Simulation summary

At the r2SCAN+rVV10 level, Ag2 Be1 S4 Sn1(213) surface in I-4 (remark: may be polar) shows a surface energy of 0.68 J/m². At the PBEsol level, Ti2W in P-3m1 shows a magnetic moment of 0.00 μB per atom. At the PBEsol level, Al1 Ga2 Ge5 Ti4(116) surface in I-4m2 shows a work function of 4.33 eV. According to r2SCAN+rVV10, Er3 Te2 Tl1 in C2/m has a bulk modulus of 61 GPa. At the r2SCANh level, brownmillerite Sr₂In₂O₅ shows a magnetic moment of 0.00 μB per atom. At the r²SCAN level, As1 La3 S6 in Cmc2₁ shows a formation energy of -1.90 eV per atom. At the r²SCAN level, Ni15 Si24 Zn1 in P3m1 shows a bulk modulus of 164 GPa. According to r²SCAN, Mo4 W5(301) surface in I4/mmm has a work function of 4.69 eV. At the G0W0@r2SCAN (with r2SCAN's spin-orbit coupling added) level, Ag1 Ga1 S3 Zn1 in Cm shows a theoretical excess of the least direct gap over the band gap by G0W0 with spin-orbit coupling of 0.04 eV. At the r2SCAN fit to orders level, scandium chromite in Pnma (transition: Néel) shows a mean-field Néel temperature by the fit to orders of 94 K, a Curie-Weiss temperature by the fit to orders of -82 K, a magnon bandwidth by the fit to orders of 18 meV and a magnon speed by the fit to orders of 5.7 km/s. According to PBEsol, Zn8Ga15ZrO32 in R-3m has a bulk modulus of 179 GPa. According to HSE06 with spin-orbit coupling where it matters, over all directions, O7 Pb1 Ti3 in P2₁/m has an electron effective mass of 3.15 electron masses. According to HSE06, Cu4 O32 Rh4 S7 Te1 in Cm has a theoretical band gap with spin-orbit coupling of 1.87 eV, a density of 3.89 g/cm³ and an energy above competing phases of 95 meV/atom. At the r2SCAN+rVV10 level, the (001) surface of La16MoPd15Sb32 in I-42m shows a surface energy of 1.05 J/m². In experiments on Ca1 Zn1 (Cmcm), the density is 3.23 g/cm³ (CrB type, X-ray density, X-ray diffraction). At the r²SCAN level, Ca1 Zn1 in Cmcm shows a density of 3.35 g/cm³, an energy above competing phases of -4 meV/atom, a cohesive energy of 2.03 eV/atom and a states at Fermi level of 0.75 per eV per atom. At the HSE06 level, Al1 O6 Te1 Y1 in P-31c shows a theoretical band gap of 5.64 eV.